According to r2SCAN+rVV10 with HSE06 band edges, R-3m NaHF2(01-12) on P42/mnm SnO2(110), fit 3 has a band offset VBM(NaHF2) − VBM(SnO2) of -1.87 eV and a band offset CBM(NaHF2) − CBM(SnO2) of 4.69 eV.